Computed values

Compound & Symmetry & Case & Method & Remark & Ionization potential [eV] & measured \\
\hline
rhombohedral InGaZnO$_{4}$ & R3m, No. 160 & (11$\bar{2}$0) surface plane, slab thickness = 8.3 Å & revPBE+D3 & - & 5.91 & - \\
tetragonal Ga$_{2}$SbBi & I$\bar{4}$2d, No. 122 & (110) surface plane, slab thickness = 6.7 Å & HSE06 & - & 4.61 & - \\
monoclinic YNbO$_{4}$ & P2/c, No. 13 & (001) surface plane, slab thickness = 10.5 Å & r2SCAN & - & 7.49 & - \\
rhombohedral LiNbO$_{3}$ & R3c, No. 161 & (11$\bar{2}$0) surface plane, slab thickness = 5.1 Å & PBEsol & - & 6.37 & - \\
tetragonal Ga$_{4}$AlAs$_{5}$ & I$\bar{4}$, No. 82 & (100) surface plane, slab thickness = 9.1 Å & PBEsol & - & 4.44 & - \\
WSSe & - & two-dimensional structure & rev-vdW-DF2 & doubtful & 5.18 & - \\
tetragonal ScAlN$_{2}$ & P4/mmm, No. 123 & (110) surface plane, slab thickness = 10.7 Å & HSE06 & - & 4.19 & - \\
orthorhombic GaAl$_{4}$Sb$_{5}$ & Imm2, No. 44 & (100) surface plane, slab thickness = 8.7 Å & TPSS & - & 4.84 & - \\
trigonal Sn$_{3}$SeTe$_{2}$ & P$\bar{3}$m1, No. 164 & (11$\bar{2}$0) surface plane, slab thickness = 8.9 Å & PBE & - & 4.58 & - \\
monoclinic Nb$_{2}$CO$_{2}$Se & P2$_{1}$, No. 4 & (100) surface plane, slab thickness = 10.9 Å & HSE06@PBE & - & 6.80 & - \\
Sr2PbO4-type Cd$_{2}$SnO$_{4}$ & - & (010) surface plane, slab thickness = 14.9 Å & PBE & - & 5.87 & - \\
orthorhombic InAlP$_{2}$ & Pmn2$_{1}$, No. 31 & (100) surface plane, slab thickness = 6.0 Å & HSE06 & - & 5.96 & - \\
ZrPtS2Se2 & Pm & sheet, 2 layers & HSE06@PBE & doubtful & 6.22 & - \\
zinc-blende InP & - & (110) surface plane, slab thickness = 6.2 Å & HSE06@PBE & - & 5.58 & ionisation energy = 5.69 eV ((110) face, photothreshold) \\
Al2B3As5 & R3m & (11-20) surface, 7.2 Å film & PBE+D3(BJ) & - & 4.96 & - \\
zinc-blende SiGe & F$\bar{4}$3m, No. 216 & (110) surface plane, hydrogen-terminated film, 4.0 Å thick & PBE0@PBE & - & 5.82 & - \\
InCu3O2 & R-3m & (0001) surface, 13.1 Å film & PBE+U & - & 4.46 & - \\
BN & F-43m & (110) surface, 6.4 Å film & r2SCAN & - & 6.81 & - \\
rhombohedral GeBi$_{2}$Te$_{4}$ & R$\bar{3}$m, No. 166 & two-dimensional structure, layer count 1 & r2SCAN+rVV10 & - & 5.39 & - \\
rhombohedral InGaSSe & R3m, No. 160 & two-dimensional structure, 3 layers thick & r2SCAN+D4 & doubtful & 5.82 & - \\
monoclinic InGa$_{3}$P$_{2}$As$_{2}$ & Cm, No. 8 & (010) surface plane, slab thickness = 4.0 Å & HSE06@PBE & - & 5.74 & - \\
trigonal In$_{2}$SeS & P$\bar{3}$m1, No. 164 & two-dimensional structure, layer count 1 & r2SCAN+D4 & doubtful & 6.40 & - \\
orthorhombic Ga$_{2}$AlP$_{3}$ & Imm2, No. 44 & (100) surface plane, slab thickness = 7.7 Å & RPBE+D3 & - & 5.46 & - \\
tetragonal GaAlN$_{2}$ & P4/mmm, No. 123 & (110) surface plane, slab thickness = 6.2 Å & PBE & - & 4.25 & - \\
tetragonal AlGaAs$_{2}$ & P$\bar{4}$m2, No. 115 & (100) surface plane, slab thickness = 18.3 Å & PBE & - & 5.09 & - \\
Cr2BrCl5 & - & sheet & PBE+rVV10L+U & doubtful & 7.11 & - \\
monoclinic CsReN$_{2}$F$_{2}$ & C2/c, No. 15 & (001) surface plane, slab thickness = 9.2 Å & PBEsol & - & 5.25 & - \\
MoSSe & Cm & sheet, 4 layers & HSE06@PBE & doubtful & 5.27 & - \\
ZrO$_{2}$ & - & (100)-oriented film, ~9 Å thick, outermost Zr replaced by Hf & WC & - & 5.10 & - \\
MnCoF$_{4}$ & - & (100)-oriented film, ~10 Å thick ({110} of the parent tetragonal lattice) & PBE+U & not the ground state & 5.41 & - \\
rhombohedral In$_{2}$TeSe & R3m, No. 160 & two-dimensional structure, layer count 1 & revPBE+D3 & doubtful & 5.68 & - \\
Al2Si2O7 & C2/c & (001) surface, 4.4 Å film & PBEsol & - & 6.31 & - \\